DFT results

According to r²SCAN, O incorporated on the N sublattice (site 6 of 7) in HfTi3Cr3N7 (I4mm, No. 107) (14.3% O substitution) (remark: not the ground state) has a density of states within about 0.4 eV of the Fermi level of 0.377 states/eV per atom, a spin polarisation near the Fermi level of 16.41 %, a net spin moment of the cell of 8.746 μB and a largest spin moment on one atom of 2.974 μB.
At the r²SCAN level, Li2AgScBi2 (Cm, No. 8) (remark: doubtful: the average over energy may be far from the value at the Fermi level itself, and can even change the other way) shows a density of states within about 0.4 eV of the Fermi level of 0.228 states/eV per atom.
At the SCAN+rVV10 level, Au substituting for Ni (11-fold site) in Ni6HfGe4 (P-6m2) (1 in 18) shows a density of states within about 0.4 eV of the Fermi level of 0.474 states/eV per atom.
According to LDA, Li incorporated on the Zn sublattice in Ni2ZnAl2 (P4/mbm, No. 127) (25% Li substitution) has a density of states within about 0.4 eV of the Fermi level of 0.307 states/eV per atom.
According to BEEF-vdW, neutral N in an interstitial position in Ti2Al5 (P-1, No. 2) (supercell of 28 atoms) has a density of states within about 0.4 eV of the Fermi level of 0.593 states/eV per atom.
At the LAK level, MgYCu4 (F-43m, No. 216) shows a density of states within about 0.4 eV of the Fermi level of 0.428 states/eV per atom.
At the HSE06 level, neutral Sc on the Sb site in Sc3C2Sb (P63/mmc, No. 194) (supercell of 36 atoms) shows a density of states within about 0.4 eV of the Fermi level of 0.325 states/eV per atom.
At the HSE06+D3(BJ) level, V substituting for Mo in TaWMo2Se8 (Imm2) (1 in 4) (remark: doubtful: the cells may differ in a second way, such as a distortion that only some of them made, so their differences needn't come from the stated change) shows a density of states within about 0.4 eV of the Fermi level of 0.275 states/eV per atom.
At the r²SCAN level, a neutral Os vacancy (6-fold site) in YbOs2 (P63/mmc, No. 194) (supercell of 36 atoms) (remark: doubtful) shows a density of states within about 0.4 eV of the Fermi level of 3.070 states/eV per atom.
At the HISS level, molybdenum phosphide (P3m1, No. 156) shows a density of states within about 0.4 eV of the Fermi level of 0.320 states/eV per atom.
According to PBEsol, Sb incorporated on the W sublattice in tungsten digermanide (I4/mmm, No. 139) (1/9 substitution) has a density of states within about 0.4 eV of the Fermi level of 0.308 states/eV per atom.
According to r²SCAN, O incorporated on the C sublattice (next to 6 Zr) in ZrTaCSn (P-3m1, No. 164) (1/8 substitution) has a density of states within about 0.4 eV of the Fermi level of 0.395 states/eV per atom.
According to MS0, Pd incorporated on the Ru sublattice in Ca2RuIr3Si4 (P-4m2, No. 115) (1/4 substitution) has a density of states within about 0.4 eV of the Fermi level of 0.439 states/eV per atom.
According to HSE06+D3(BJ), Li incorporated on the Sn sublattice in SnTiNb2S8 (C2, No. 5) (1/4 substitution) has a density of states within about 0.4 eV of the Fermi level of 0.215 states/eV per atom.
According to r²SCAN, Ca2Co4Ge3P (P4mm) has a density of states within about 0.4 eV of the Fermi level of 0.488 states/eV per atom, a spin polarisation near the Fermi level of 14.13 % and a largest spin moment on one atom of 0.546 μB.
According to LDA, Pt2Ni3 (I4/mmm, No. 139) has a density of states within about 0.4 eV of the Fermi level of 1.720 states/eV per atom, a spin polarisation near the Fermi level of -35.11 % and a largest spin moment on one atom of 0.628 μB.